Computed values

amorphous InGaZnO4 of low density (4.75 g/cm³), O atom (bonded to 2 In and 2 Zn; 2.89 Å from the defect) at interstitial H (charge +1; as a hydroxyl; nearest metals In at 2.6 Å, In at 2.7 Å, Zn at 3.0 Å, Zn at 3.6 Å and Zn at 3.8 Å); LAK on r2SCAN geometries (remark: such values missed their lab check; a learned potential made the glass); C_Q(¹⁷O) 2.34 MHz